First-principles data

- reaction Ir(hfac)(CO)2* → Ir(CO)2* + hfac* on Ir(211) precovered with 7.7 CO per nm², 1.82 nm² cell, hfac: hexafluoroacetylacetonate: r2SCAN+rVV10//rev-vdW-DF2 (remark: the same calculation in rev-vdW-DF2 missed its lab check on clean surfaces' barriers; it may split as it lands; only an estimate, as no saddle converged) transition-state energy relative to the adsorbed reactant 0.39 eV